Calculations on Zn-Ta co-doped wurtzite GaN with 33.3% Zn and 16.7% Ta on the cation sites (stress-free, one quasi-random Ga24Zn16Ta8N48 cell, single domain) with r2SCAN+rVV10 yield a clamped-ion piezoelectric stress constant e33 of -0.90 C/m2, an ion-relaxation contribution to e33 of 2.31 C/m2 and a clamped-ion elastic modulus C33 of 412 GPa.
With rev-vdW-DF2, we obtain for substitutional Pd on the W site in freestanding 2H-WSe₂ monolayer (remark: such values missed their lab check) a (1+/0) CTL above the VBM of 0.20 eV, a (1+/0) CTL below the CBM of 1.40 eV, a position of the +1/0 defect transition level relative to E_vac of -5.11 eV, a (0/1-) CTL above the VBM of 1.00 eV, a (0/1-) CTL below the CBM of 0.60 eV and a position of the 0/-1 defect transition level relative to E_vac of -4.31 eV.
With rev-vdW-DF2, we obtain for rhodium fluoride (RhF₅) (P2₁/c) (remark: not checked against measurements; open d shells are described poorly without a U) a harmonic formation free energy at 200 °C relative to solid Rh and gaseous F₂ at 1 bar of -1.083 eV/atom, a harmonic formation free energy at 300 °C relative to solid Rh and gaseous F₂ at 1 bar of -1.019 eV/atom and a harmonic formation free energy at 400 °C relative to solid Rh and gaseous F₂ at 1 bar of -0.956 eV/atom.
With PBE0-D3(BJ)//ωB97X-D3(BJ), we obtain for gas-phase CO⁺ formation via e⁻ + Pt(CO)₃ → Pt(CO)₂ + CO⁺ + 2e⁻ (remark: not checked against measurements) a thermochemical threshold at 0 K of 15.08 eV.
Calculations on Taᵢ in 4H-SiC (net spin 1 μB at charge 0 and 0 μB at charge -1) with r2SCAN + one-dimensional multiphonon theory with HSE06 coupling (remark: such values missed their lab check badly, and real capture can be far faster) yield a direct non-radiative multiphonon capture cross-section for electrons at room temperature, defect initially in charge state 0 of 1.5e-15 cm².
Calculations on the removal of one surface atom as SnF4(g) on fluorinated rutile SnO2(110), with 4.7 terminal F and 4.7 bridging F per nm², after adsorbing 4.7 HF per nm² (1.29 nm² cell) with r2SCAN+rVV10 (remark: not checked against measurements; a rebuilt layer, which a real surface needn't reach; an upper bound; sensitive to the slab's thickness) yield an energy cost of removal at the easiest site found, with any ligands abstracted from the surface of 1.67 eV.
Calculations on the reaction GeH3Cl(g) → GeH3* + Cl* (dissociative adsorption) at the two atoms of one dimer (bare Si and bare Si) on otherwise H-covered Si(001)-2×1 (2.36 nm² cell) with HSE06-D3(BJ)//r2SCAN+rVV10 with a ωB97M-V cluster correction (remark: not checked against measurements) yield an adsorption energy E_ads of the reactant (negative = exothermic) of -0.66 eV and an E(product) − E(separated reactants) of -2.93 eV.
With harmonic transition-state theory on r2SCAN+rVV10//rev-vdW-DF2, we obtain for the loss of one H atom from adsorbed NH₃ to the Mo(110) surface, leaving NH₂* and H*, at a NH precoverage of 7.1 per nm² (1.12 nm² cell) (remark: the same calculation in rev-vdW-DF2 missed its lab check on clean surfaces' barriers; the layer has a lower arrangement that the search missed; counts from the reactant's rearranged layer; the search may have missed a lower arrangement of the layer; any barrier to entering the layer is left out) a common logarithm of the reaction probability per surface collision from the gas phase at 300 °C, layer blocking not included of -1.1.
With optB88-vdW//r2SCAN+rVV10, we obtain for the reaction [C2H3O2]* + Hf(NEtMe)4 → NEtMe* + [C2H3O2]Hf(NEtMe)3* (Hf(NEtMe)4 = tetrakis(ethylmethylamido)hafnium) at a full inhibitor layer of acetic acid (bound by AcOH + OH* → C2H3O2* + H2O; 6.7 per nm²), less one molecule per cell, on amorphous HfO2 with 6.7 OH per nm² (1.19 nm² cell) (remark: not checked against measurements; an unconfirmed saddle; one patch of a glass that a learned potential made) an apparent activation energy relative to the separated reactants of 0.70 eV.
With r2SCAN+rVV10//rev-vdW-DF2, we obtain for Co(PF₃)₃ adsorbed on the Al/Co termination of CoAl(110) (remark: the same calculation in rev-vdW-DF2 missed its lab check; some starts fell apart, so it may be short-lived; the slab's lower magnetic state isn't used) a formation energy w.r.t. Co(s) + HF(g) + PH₃(g) + H₂(g) of -8.09 eV.
Calculations on cation-codoped polar orthorhombic HfO₂ containing La (6.25% of cation sites) and Ta (6.25% of cation sites) ((001) film at 0% biaxial strain, one quasi-random Hf28La2Ta2O64 cell, single domain, axis 1 the long one and 3 along the polarization as counted from fluorite) with r2SCAN (remark: not checked against measurements) yield a piezoelectric stress coefficient e33 of -1.45 C/m2, a piezoelectric stress coefficient e31 of -2.19 C/m2, a piezoelectric stress coefficient e32 of -1.48 C/m2, a piezoelectric stress coefficient e15 of -0.34 C/m2 and a piezoelectric stress coefficient e24 of 0.65 C/m2.
Calculations on an O atom (bonded to 3 In and 1 Ga; to 3 In without the defect; 2.75 Å from the defect) at an O vacancy holding one H (charge -1; as H on metal; the missing O was bonded to 2 In and 1 Ga; nearest metals Ga at 2.1 Å, Ga at 2.3 Å, In at 2.6 Å, In at 2.8 Å and In at 3.5 Å) in amorphous InGaZnO4 with LAK on r2SCAN geometries (remark: such values missed their lab check; a learned potential made the glass; it may ionize in a larger cell; metals trap two of the electrons, and in HSE06 such forms are almost never as stable as charge +1) yield a nuclear quadrupole coupling constant C_Q of ¹⁷O of 0.84 MHz.
Calculations on gaseous PO (name: phosphorus monoxide) with PBE0-D3(BJ)//ωB97X-D3(BJ) (remark: not checked against measurements) yield an IP_vert of 8.70 eV, an adiabatic ionization energy (AIE) of 8.60 eV, an EA_v of 1.14 eV, an adiabatic electron affinity EA_ad of 1.24 eV and a vertical detachment energy (VDE) of the anion of 1.34 eV.
Calculations on Ta (Im-3m) (r2SCAN structure) with r2SCAN + Boltzmann transport with a constant mean free path (remark: not checked against measurements) yield a three-axis average of the transverse orbital MR at a field-mean free path product of 100 T nm of 0.16 %, a three-axis average of the transverse orbital MR at a field-mean free path product of 1000 T nm of 9.3 %, an orbital Δρ_∥/ρ_0 averaged over three axes at Bℓ = 100 T·nm of 0.071 % and an orbital Δρ_∥/ρ_0 averaged over three axes at Bℓ = 1000 T·nm of 2.6 %.
With scalar-relativistic Hartree-Fock, we obtain for a free pair of neutral helium and zinc atoms (lowest electronic state found, relative to the separate atoms) (remark: not checked against measurements) an interaction energy at a separation of 0.6 Å of 79.94 eV, an interaction energy at a separation of 0.7 Å of 49.78 eV, an interaction energy at a separation of 0.8 Å of 31.43 eV, an interaction energy at a separation of 0.9 Å of 20.07 eV, an interaction energy at a separation of 1 Å of 13.11 eV and an interaction energy at a separation of 1.1 Å of 8.838 eV.
With r2SCAN + Boltzmann transport with a constant mean free path, we obtain for the Ti-Rh compound Ti₃Rh₅ (Pbam) (r2SCAN structure, axes c < a < b) (remark: this method missed its lab check) an ordinary R_H at 295 K (H ∥ a, low-field limit, negative if electron-like) of 4.47 ×10⁻¹⁰ m³/C, an ordinary low-field Hall coefficient R_H for B ∥ b at 295 K (negative for electrons) of 1.04 ×10⁻¹⁰ m³/C, an ordinary part of the weak-field Hall coefficient at 295 K for H//c (R_H < 0 if electron-like) of 5.11 ×10⁻¹⁰ m³/C and an ordinary R_H at 295 K (low-field limit, directional average, negative if electron-like) of 3.54 ×10⁻¹⁰ m³/C.